FeCs₃O₄ (space group I4/mmm, tetragonal) | MACE-MPA-0 (machine-learned potential) | lowest optical phonon at the zone centre (negative if imaginary): -96.21 cm⁻¹
cubic Laves phase PbAu₂ | LDA | lowest optical phonon at the zone centre (negative if imaginary): -35.01 cm⁻¹
CaAs₂O₄ (space group I4/mmm, tetragonal) | SevenNet-0 (machine-learned potential) | lowest optical phonon at the zone centre (negative if imaginary): -412.0 cm⁻¹
Sn₄Pd₃ (space group C2/m, monoclinic) | SevenNet-0 (machine-learned potential) | lowest optical phonon at the zone centre (negative if imaginary): 51.28 cm⁻¹
UMgBa₂O₆ (space group Fm-3m, cubic), +2% biaxial strain in the (111) plane | r2SCAN | lowest optical phonon at the zone centre (negative if imaginary): -48.70 cm⁻¹ | mean electronic relative permittivity: 4.037 | long-wavelength refractive index (mean over directions): 2.009 | birefringence (extraordinary less ordinary index): -0.008
ZnCdCaSi₂ (space group I-4m2, tetragonal) | MACE-MPA-0 (machine-learned potential) | lowest optical phonon at the zone centre (negative if imaginary): 52.61 cm⁻¹
Pt₃Co₇Fe₂ (space group Cm, monoclinic) | EAM (force field) | lowest optical phonon at the zone centre (negative if imaginary): 54.88 cm⁻¹
ZrPd8 (space group I4/mmm) | PET-OMat-S (machine-learned potential) | lowest optical phonon at the zone centre (negative if imaginary): 117.3 cm⁻¹